First-principles data

According to r2SCAN+SOC, TiTa2Al4 (I4/mmm) (remark: doubtful: the average over energy may be far from the value at the Fermi level itself, and can even change the other way) has a N(E) within ~0.2 eV of E_F of 0.346 states/eV per atom.
According to PET-OMAD-S (machine-learned potential), strontium gold phosphide (Sr₂AuP) (R3m) has a lowest zone-centre optic mode frequency (negative when imaginary) of 62.48 cm-1, an average lattice thermal conductivity at room temperature of 1.026 W m⁻¹ K⁻¹, a κ_lat ⊥ c at room temperature of 1.036 W m⁻¹ K⁻¹, a c-axis phonon thermal conductivity κ_ph at room temperature of 1.007 W m⁻¹ K⁻¹ and an isotropic average of the lattice thermal conductivity tensor at room temperature in the absence of isotopic disorder of 1.027 W m⁻¹ K⁻¹.
At the OFR2 level, niobium tungsten vanadium carbide (Nb₂W₂VC₅) (P3m1) shows a N(E) within ~0.2 eV of E_F of 0.595 states/eV per atom.
According to PET-OMAD-S (machine-learned potential), titanium copper telluride (Ti₆CuTe₂) (P6̄2m) has an elastic constant C44 of 64.04 GPa, a Poisson's ratio (Hill) of 0.294, a longitudinal sound speed in the polycrystalline material of 5.525 km s⁻¹, a transverse wave speed c_T in a polycrystalline solid of 2.982 km s⁻¹ and a Debye temperature Θ_D from the average sound velocity of 384.6 K.
At the optB86b-vdW level, intermetallic TaIrCoNi (I4̄m2) shows a net magnetization of 0.20 μB/atom.
According to RPA@r2SCAN, intermetallic Ti₂Ir₂Rh₃Pt (Fmmm) has a heat of formation of -0.73 eV per atom.
According to PET-OMat-S (machine-learned potential), aluminum tantalum carbide (Al₂TaC₃) (P3̄m1) has a V/N of 10.4 Å³/atom.
At the DFT-PBEsol level, intermetallic GaAuBi₂ (R3m) (1.5 GPa) shows a lowest zone-centre optic mode frequency (negative when imaginary) of 20.28 cm-1.
At the PET-OMat-S (machine-learned potential) level, Al₂InP₂Sb (Cm) (uniaxial [100] strain of +2.4%) shows a strain energy E_s of 4.588 meV/atom and a σ (uniaxial, tension positive) of 2.429 GPa.
According to SCAN0, sodium hexafluorostannate (P3̄1m) (constrained to the Na₂TiF₆ lattice) has a computed band gap of 9.17 eV.
At the DFT-r2SCAN level, CrCo2Zn (Fm-3m) shows a computed band gap of 0.00 eV.
According to DFT-HSE06, intermetallic ZrAl₂Ga (I4/mmm) has a heat of formation of -0.55 eV per atom.